[LDA] α-Ge₃N₄, Re dopant on a Ge site (ReGe) (site 2 of 2), 1 out of 12 (remark: doubtful: it includes the strain energy of another functional's geometry): substitution energy = 3.09 eV